Formula, Symmetry, System, Theory, Remark, Result
rhombohedral PtCoO₂, R-3m, -, DFT (LDA), doubtful, c-axis unscreened plasma energy 0.181 eV; product of resistivity and electron mean free path along the c direction 9904 10⁻¹⁶ Ω m²
trigonal MgCd₂O₃, P-3m1, "(0001) biaxial strain, ε = -1.5%", DFT-r2SCAN, -, lowest optical-branch frequency at the BZ center (negative for an imaginary mode) 99.09 cm^-1; mean phonon thermal conductivity κph at a temperature of 300 K 7.486 W m-1 K-1; lattice contribution to the thermal conductivity normal to the c axis at room temperature 7.767 W m-1 K-1; c-axis κ_lat at room temperature 6.925 W m-1 K-1; directionally averaged lattice thermal conductivity at room temperature without isotope scattering 7.647 W m-1 K-1
rhombohedral MgGeSe₃, R-3, -, BLYP, -, calculated E_gap 0.00 eV
tetragonal SrRu₂GeP, I4mm, -, WC, -, DOS within ~0.2 eV of EF 0.463 states/eV per atom
BaCuSn, P4/nmm, -, PET-OMat-S (machine-learned potential), without LO-TO splitting, highest optical phonon frequency at Γ 147 cm^-1
AlZr4InC2, P-6m2, -, DFT-PBEsol, -, bulk modulus 130 GPa
monoclinic Si₃C, C2/m, "(001) biaxial strain, ε = -0.75%", Tersoff (force field), -, volume 14.3 Å^3/atom
Y3RuAl3Si2, P-62m, -, DFT-r2SCAN, -, calculated E_gap 0.00 eV
RbSbTe2, R-3m, -, DFT-PBEsol, -, lowest optical-branch frequency at the BZ center (negative for an imaginary mode) 57.10 cm^-1
rhombohedral ordered Cd₀.₂Hg₀.₆Zn₀.₂Te, R3m, -, DFT-HSE06, -, calculated minimum direct energy gap 0.397 eV
tetragonal ordered SrS₀.₅Te₀.₅, P4/nmm, -, DFT-PBEsol, -, calculated E_gap 1.97 eV
NaLi2Ta3O6, Cm, -, DFT-PBEsol, -, E_form -2.36 eV per atom